Compound & Symmetry & Case & Method & Remark & Result \\
\hline
displacement of 3 H$_{2}$O from [Pb(H$_{2}$O)$_{6}$]²⁺(aq) by C$_{5}$H$_{7}$O$_{2}$⁻(aq) to form [Pb(C$_{5}$H$_{7}$O$_{2}$)(H$_{2}$O)$_{3}$]⁺(aq) & - & ligand, in any protonation state: acetylacetonate & r2SCAN-D4/SMD//B3LYP-D4 with 12 explicit outer waters & the same calculation in ωB97M-V/SMD missed its lab check; the method's mean absolute error on like measurements is 1.9 log units & decadic logarithm of the complexation constant at 25 °C 7.6 \\
InGaZnO$_{4}$ & P2/m, no. 10 & point defect Ag$_{Ga}$, Ga and Zn ordered in rows, charge +1, spin 1/2, about Cs symmetry, nucleus: O with 2 Ga at 1.89 to 1.91 Å and 1 Zn at 2.02 Å, 2.62 Å from the atom with the most spin, mean of 2 alike & DD-PBE0 on HSE06 geometries & - & ¹⁷O hyperfine coupling (A$_{xx}$ + A$_{yy}$ + A$_{zz}$)/3 -3.36 MHz; ¹⁷O axial hyperfine parameter b with A∥ = a + 2b -5.64 MHz; oxygen-17 quadrupole coupling constant (QCC) 4.81 MHz; Voronoi atomic spin population ρ 0.029 electrons \\
bare (110) face of NiAl & - & F atom (bonded to Si, and to Al of the surface; one of 2 alike) of intact adsorbed SiF4, coverage = 1.08/nm2 & RPBE ΔSCF on r2SCAN+rVV10 geometries & not checked against measurements; partly dissociated, with a bond stretched by over 18% & chemical shift of the fluorine 1s binding energy relative to fluorine bonded to silicon in SiF$_{4}$ vapour, corrected by adding the work function of the adsorbate-free surface -4.75 eV \\
gaseous CdMe & - & name: methylcadmium & ωB97X-D3(BJ) & - & Hirshfeld charge of the cadmium atom 0.20 e; Hirshfeld charge of the methyl ligand -0.20 e; spin population (Hirshfeld) of the cadmium atom 0.69; methyl Hirshfeld spin population 0.31 \\
HCl on am-SiO$_{2}$ with a surface Si-CH$_{3}$ concentration of 4.1×10¹⁴ cm⁻² & - & 0.69 intact molecules per nm² & r2SCAN+rVV10 & one small patch, and a learned potential made the glass & Bader charge on the adsorbate (net, positive for electron loss) -0.02 e; VL shift upon adsorption 0.11 eV \\
amorphous Al$_{2}$O$_{3}$ with 7.2 OH/nm² & - & reaction O-[C3H9Si]* + MoO2Cl2 → O-MoO2Cl* + [C3H9Si]Cl at a full inhibitor layer of chlorotrimethylsilane (bound by SiMe3Cl + H* → SiC3H9* + HCl; 2.7 per nm²), less one molecule per cell,, surface cell area 1.11 nm², p = 10 Pa & transition-state theory on rev-vdW-DF2//r2SCAN+rVV10 & not checked against measurements; one patch of a glass that a learned potential made; the slab has a lower form; with estimated vibrations & log10(r$_{net}$ / s⁻¹) per site at 250 °C, competing reactions neglected -5.5; log10(r$_{net}$ / s⁻¹) per site at 400 °C, competing reactions neglected -4.7; log10(r$_{net}$ / s⁻¹) per site at 550 °C, competing reactions neglected -4.1 \\
Ru & P63/mmc & free-standing 0.43 nm thick (0001) film, 2 atomic layers, 300 K, current along [1-100] & RPBE on rescaled r2SCAN geometries & not checked against measurements & Sharvin conductance per unit width with E$_{F}$ shifted by -0.2 eV 9.47 G₀/nm; Sharvin conductance per unit width with E$_{F}$ shifted by -0.1 eV 9.66 G₀/nm; Sharvin conductance per unit width with E$_{F}$ shifted by +0.1 eV 9.34 G₀/nm; Sharvin conductance per unit width with E$_{F}$ shifted by +0.2 eV 11.9 G₀/nm \\
combined attack of HF and H$_{3}$O⁺ on a Ge(OH)$_{2}$F-OGe(OH)$_{3}$ cluster representing GeO$_{2}$ with Ge–O bond rupture in aqueous medium & - & associative reaction path, 1 M etchant as a preformed complex, 3 added explicit waters & ωB97M-V/C-PCM//B3LYP-D4 & this method missed its lab check & Gibbs energy of activation at 25 °C taken as the largest increase from the reactants or any preceding minimum 32.9 kJ/mol; decadic logarithm of the Eyring–Polanyi rate per bond in s⁻¹ at 25 °C with the pre-formed etchant complex at 1 mol dm⁻³ 7.0 \\
HfCl$_{4}$ adsorbed on fluorinated monoclinic ZrO$_{2}$(001) with 7.5 bridging F per nm² & - & 0.93 intact molecules per nm² & r2SCAN+rVV10 & - & energy cost of deforming the surface to its adsorbed geometry 0.90 eV; adsorbate deformation energy 1.39 eV; interaction term of the adsorption energy, with adsorbate and surface in their deformed geometries -4.71 eV; E$_{c}$^nl contribution to E$_{ads}$ -0.56 eV; ΔZPE_ads 0.03 eV; maximum adsorbate vibrational wavenumber (harmonic approximation) 390 cm-1 \\
monoclinic HfO$_{2}$ & P2$_{1}$/c, no. 14 & point defect Li$_{Hf}$, defect charge of -3 & DFT-PBEsol & - & d(Li–O) for the 7th nearest O atom 2.56 Å \\
the gas-phase dissociative ionization e⁻ + SnOI2 → SnOI⁺ (rearranged) + I + 2 e⁻ & - & - & r2SCAN-D4//ωB97X-D3(BJ) & not checked against measurements & thermochemical threshold E$_{th}$(0 K) 9.62 eV \\
alpha-As$_{2}$Se$_{3}$ & - & point defect Na$_{i}$, optimal growth conditions for doping, Na at -2.1 eV on a chemical-potential scale where the pure element is 0 & r2SCAN+rVV10 with HSE06 band edges & a lower state may be missing; not checked against measurements & energy of formation for net charge +1 with the electron chemical potential at the VBM -0.34 eV; midgap formation energy 0.66 eV \\
rutile TiO2 with 1 Y for Ti and 1 interstitial H in 8 formula units & - & lowest arrangement found, stress-free, space group P1, the ideal rutile cell's axes a ≤ b & DFT-PBEsol & the same calculation in PBEsol on the r2SCAN+rVV10 structure missed its lab check & aa component of the electronic dielectric tensor 6.12; b-axis optical permittivity 6.17; high-frequency relative permittivity parallel to the c axis 6.98 \\
fcc Ir(111)/TaN(111)/fcc Ir(111) junction with 7 atomic layers of Ta-terminated rock-salt TaN & - & bottom layer first, near-coincidence cell with 4, 3 and 4 surface unit cells, strain no more than 0.7%, twist angles between neighbouring crystals' close-packed directions θ$_{1}$ = 30°, θ$_{2}$ = 30°, leads mutually twinned & PBEsol + Landauer transport & the same calculation in r2SCAN missed its lab check on sharp joins of pure metals; an idealized interface & RA 1.18 fΩ m²; average reflection probability R 69.2 %; conductance per area from the Landauer formula 0.5860 ×10¹⁵ S/m² \\
W & Im-3m, no. 229 & Mn substituting for W at the unstable stacking fault for 1/2[1-11] slip on (110) & DFT-r2SCAN & - & magnetic moment of the manganese atom on the lattice site closest to the fault 3.22 μ_B; local magnetic moment on Mn in the bulk-like region away from the fault 3.10 μ_B \\
pristine iridium (111) substrate & - & surface Ir atom (bonded to 9 Ir, and to N of the adsorbate; level with the adsorbate-free surface's top heavy atom) beside intact adsorbed pyrrole, coverage = 0.98/nm2 & PBEsol ΔSCF on r2SCAN+rVV10 geometries & its lab check passed, but had no case like this & Ir 4f7/2 core-electron binding energy (CEBE) from E$_{F}$ on a scale anchored to one measured line 60.66 eV; XPS chemical shift of Ir 4f7/2 from the substrate component -0.15 eV \\
the reaction SiF2* → SiF* + F* on Si-terminated Mo5Si3(110) & - & - & harmonic transition-state theory on optB88-vdW//rev-vdW-DF2 & the same calculation in rev-vdW-DF2 missed its lab check on barriers & log10 of the forward rate constant in s⁻¹ at 200 °C 2.2; log10 of the forward rate constant in s⁻¹ at 300 °C 3.9; log10 of the forward rate constant in s⁻¹ at 400 °C 5.2; log10 of the backward rate constant in site⁻¹ s⁻¹ at 300 °C and unit coverages 8.5; log10 of the probability of reaction per surface impingement from the gas at 300 °C 0.0 \\
MeOH adsorbed on bare TiN(111), ending in Ti & - & 1.08 intact molecules per nm² & vdW-DF2 & at best metastable, as a reacted form is lower in r2SCAN+rVV10 & shortest O_ads–Ti_surf bond distance 2.38 Å \\
surface reaction MoCl$_{5}$* + B* ⟶ MoCl$_{4}$* + BCl* on the Mo(321) slab & - & - & optB88-vdW//rev-vdW-DF2 & the same calculation in rev-vdW-DF2 missed its lab check; the barrier may be far too high, as the path may not begin at the reactant's lowest pose; further bonds break past the saddle & E$_{TS}$ − E$_{IS}$, with the reactants adsorbed separately as the initial state 1.17 eV \\
gas-phase reaction W(OiPr)6 + NH3 → W(NH2)(OiPr)5 + iPrOH & - & - & transition-state theory on r2SCAN-D4//PBE0-D3(BJ) & not checked against measurements; the barrier from the reactants' complex may be much higher & log10 of the reaction frequency per molecule (s⁻¹) in 100 Pa of co-reactant at 200 °C -11.0; log10 of the reaction frequency per molecule (s⁻¹) in 100 Pa of co-reactant at 300 °C -8.7; log10 of the reaction frequency per molecule (s⁻¹) in 100 Pa of co-reactant at 400 °C -7.1 \\
β-SiC & - & point defect Cr$_{C}$, Q = +1 e, N$_{unpaired}$ = 3, Cr shifted off the lattice site (quasi-interstitial with adjacent vacancy), free-carrier scattering omitted, N$_{defect}$ = 1 x 10^20 cm^-3 & r2SCAN + T-matrix and Boltzmann transport & this method missed its lab check on dopants that give free carriers; leaves out scattering by the defect's spin or reorientation & mean rate of pure mass-difference scattering of phonons by defects at 2 THz 0.15 ns⁻¹; mean rate of pure mass-difference scattering of phonons by defects at 3 THz 0.88 ns⁻¹; mean rate of pure mass-difference scattering of phonons by defects at 4 THz 3.6 ns⁻¹; mean rate of pure mass-difference scattering of phonons by defects at 6 THz 44 ns⁻¹; mean rate of pure mass-difference scattering of phonons by defects at 8 THz 110 ns⁻¹; mean rate of pure mass-difference scattering of phonons by defects at 12 THz 42 ns⁻¹ \\
clean (111) facet of Cu$_{2}$O & - & ordered monolayer of the alcohol C18H38O (R-OH → RO* + H*, R = octadecyl, H* on a surface anion), 3.23 molecules/nm², 1 per cell & BEEF-vdW on rev-vdW-DF2 geometries & not checked against measurements; a non-stoichiometric surface may be more stable; protons moved, so the layer isn't quite the equation's product; includes a rearrangement of the surface & ΔE$_{rxn}$ per molecule (vs uncoated surface + gas, negative if favourable) -2.20 eV \\
wurtzite AlN & P63mc & C on N's site, charge 0, spin 1/2, about Cs symmetry, nucleus: N with 4 Al at 1.89 to 1.92 Å, 3.01 Å from the atom with the most spin, mean of 2 alike & DFT-HSE06 & - & net p-electron spin within the atom's projector augmented-wave sphere 0.035 electrons \\
amorphous Si$_{3}$N$_{4}$, surface groups: 4.3 NH$_{2}$/nm² + 4.3 NH/nm² & - & reaction [C2H3O2]* + Hf(NMe2)4 → NMe2* + [C2H3O2]Hf(NMe2)3 (Hf(NMe2)4 = tetrakis(dimethylamido)hafnium) at a full inhibitor layer of acetic acid (bound by AcOH + NH2* → C2H3O2* + NH3; 4.3 per nm²), less one molecule per cell,, surface cell area 1.16 nm², p = 10 Pa & transition-state theory on r2SCAN+rVV10 & not checked against measurements; from a constrained structure, not a true saddle; its edge-sharing tetrahedra may be unusually reactive; one patch of a glass that a learned potential made; the separated products may be too high; the slab has a lower form; with estimated vibrations & log10(r$_{net}$ / s⁻¹) per site at 150 °C, competing reactions neglected -8.5; log10(r$_{net}$ / s⁻¹) per site at 250 °C, competing reactions neglected -7.8; log10(r$_{net}$ / s⁻¹) per site at 350 °C, competing reactions neglected -7.3 \\
(110) surface of silicon with every outermost atom terminated by a single hydrogen atom & - & etch step H(g) → H (on the site's own Si), with the surface's Si-Si (the named bond) parted (the first reaction of H• near the Si-Si back bond of (*Si)(*SiH)SiH2; once the site has reacted with 1 H2), 1.25 nm² slab model & HSE06-D3(BJ)//r2SCAN+rVV10 & its k-points omit Γ, so the gap may be too wide & calculated thin-slab bandgap (before the etch step, surface states included) 2.51 eV; vacuum-referenced highest occupied eigenvalue of the slab prior to the step -5.56 eV; slab conduction band minimum (CBM) including surface states, relative to vacuum, before reaction -3.05 eV; calculated E$_{g}$ of the thin slab with adsorbed products, surface states included 1.51 eV \\
CH$_{3}$C(C)OH adsorbed on the Rh(111) surface & - & - & rev-vdW-DF2 & this method missed its lab check & ΔE$_{f}$ (vs. CH$_{4}$(g), H$_{2}$O(g), H$_{2}$(g)) 2.34 eV \\
wurtzite GaN & P6$_{3}$mc, no. 186 & point defect Ir$_{Ga}$, spin-polarized, total moment 2 μB at charge state 0 and 3 μB at charge state -1 & HISS + one-dimensional multiphonon theory with HSE06 coupling & such values missed their lab check badly, and real capture can be far faster & direct nonradiative multiphonon electron capture cross section at room temperature, initial charge state 0 2.7e-16 cm² \\
Cl in place of O in a stack of (001) monoclinic HfO$_{2}$ between (001) Ti$_{3}$AlC electrodes & - & 2.2 Å from the outermost atomic plane of the electrode at interface 1, coordinated by 2 Hf and 1 Ti, 7.5×10¹³ cm⁻² & LAK & one site in one model; the defect moves or rebonds away from this site; another form of the defect shifts it differently; only its sign was checked against measurements & change in electron barrier height, ΔΦ$_{B}$,n (positive = higher EWF) -0.01 eV \\
gas-phase reaction Sn(OMe)4 + H2O → Sn(OH)(OMe)3 + MeOH & - & - & PBE0-D3(BJ) & - & transition-state imaginary wavenumber (magnitude) 906 cm-1; internuclear distance of the partially broken O-H bond in the activated complex 1.244 Å; internuclear distance of the partially broken Sn-O bond in the activated complex 2.101 Å; forming O-H bond length in the transition state 1.177 Å; forming Sn-O bond length in the transition state 2.150 Å \\
TiAl3-type NbGa$_{3}$ & - & r2SCAN-optimized geometry & r2SCAN + Boltzmann transport with a constant mean free path & not checked against measurements & orbital magnetoresistance with the field perpendicular to the current (three-axis average, field × mean free path = 100 T nm) 3.3 %; orbital magnetoresistance with the field perpendicular to the current (three-axis average, field × mean free path = 1000 T nm) 76 %; longitudinal orbital MR (three-axis average, field × mean free path = 100 T nm) 0.77 %; longitudinal orbital MR (three-axis average, field × mean free path = 1000 T nm) 6.9 % \\
rutile GeO$_{2}$ & P4$_{2}$/mnm, no. 136 & vacant O lattice site, defects of charge +2 at 1×10²⁰ cm⁻³, no scattering by free electrons or holes, mean over crystal directions & r2SCAN + T-matrix and Boltzmann transport & this method missed its lab check on dopants that give free carriers; the defect's scattering is probably a little low; a lower structure may have been missed; this charge state may not be the stable one & reduction in lattice thermal conductivity at room temperature 21 %; thermal resistivity increment ΔW (300 K) 5.0 m K/kW \\
amorphous In-Ga-Zn oxide (In:Ga:Zn = 2:2:1) & - & O atom (neighbours Ga at 1.82 Å (which has 4 O), Ga at 1.97 Å (4 O), In at 2.13 Å (6 O), Zn at 2.30 Å (5 O)), defect-free, quenched sample 4, 1 eV broadening, energy scale calibrated to ZnO's measured peak & r2SCAN with half a core hole & such values missed their lab check; a learned potential made the glass & O K-edge onset energy (σ = 0.25 Mb) 532.74 eV; center of gravity of the O K-edge absorption from 528 to 548 eV 539.46 eV; O K-edge XAS peak position (1st of 4 peaks) 534.6 eV; O K-edge NEXAFS peak energy (2nd peak out of 4) 539.4 eV; position of the 3rd of 4 oxygen K-edge X-ray absorption peaks 543.2 eV; photon energy of the 4th of 4 absorption maxima at the oxygen K edge 545.6 eV \\